When a P substitutional on O in beta-TeO₃ (1 in 24) is calculated with r²SCAN, the lattice constant c is 13.56 Å, the mean distance from the doped site to its 2 nearest neighbours is 1.578 Å and the change in volume per atom is 10.00 %.

When La substituting for Ti (7-fold site) in Ti5Se4 (I4/m) (10% La) is calculated with r²SCAN, the lattice constant c is 3.576 Å, the mean distance from the doped site to its 7 nearest neighbours is 3.020 Å and the change in volume per atom is 11.88 %.

When a Rh substitutional on Pt (next to 3 Pt and 3 Te) in mitrofanovite Pt₃Te₄ (16.7% Rh) is calculated with r²SCAN (remark: doubtful), the lattice constant c is 36.91 Å.

When V substituting for Cu (site 2 of 2) in Cu3AsSe4 (I-42m) (16.7% V) is calculated with r²SCAN, the lattice constant c is 11.29 Å, the mean distance from the doped site to its 4 nearest neighbours is 2.321 Å and the change in volume per atom is 4.016 %.